Task: estimate the WC result for the Sb(Sn) defect (6-fold site) in a sheet of tin sesquioxide (1 in 12) (remark: doubtful).
Answer: valence band maximum below the vacuum level 4.25 eV

Task: estimate the DFT-r2SCAN result for the V(In)⁰ defect in a sheet of InCrS3 (20-atom cell) (remark: doubtful).
Answer: valence band maximum below the vacuum level 6.60 eV

Task: estimate the DFT-HSE06 result for the (11-20) surface of cesium hexafluorobromate [R-3m] (14.4 Å film).
Answer: valence band maximum below the vacuum level 8.82 eV

Task: estimate the DFT-PBEsol result for the (110) surface of CdZn2O3 [I4/mmm] (6.7 Å film).
Answer: valence band maximum below the vacuum level 4.99 eV